Computed values

formula, case, functional, remark, smallest bonded Ir–Ir distance [angstrom], longest Ir–Ir bond [angstrom], iridium–silicon bond distance to the adsorbate [angstrom]
bare Ir(111) slab, "surface Ir atom (bonded to 9 Ir, and to Si of the adsorbate; 0.1 Å above the adsorbate-free surface's top heavy atom) beside intact adsorbed SiBr4, at a coverage of 0.98/nm²", r²SCAN+rVV10, "at best metastable, as a reacted form is lower", 2.72, 2.75, 2.34